crystal  space group  functional  bulk modulus [GPa]
Y2Mn3Ru3Al2B2  Cm  r2SCAN  117
hexagonal KCdOF  No. 186  r2SCAN+rVV10  60